Task: estimate the HSE06 result for a substitutional Na impurity at the Al site (Na_Al) in 2H-aluminum nitride (charge -1, spin 1/2, about Cs symmetry, nucleus: Al with 4 N at 1.88 to 1.90 Å, 4.57 Å from the atom with the most spin, mean of 2 alike) (remark: the isotropic part lacks core polarization).
Answer: principal ²⁷Al hyperfine value (smallest in size) -0.79 MHz, principal ²⁷Al hyperfine value (middle in size) -0.80 MHz and principal ²⁷Al hyperfine value (largest in size) 3.28 MHz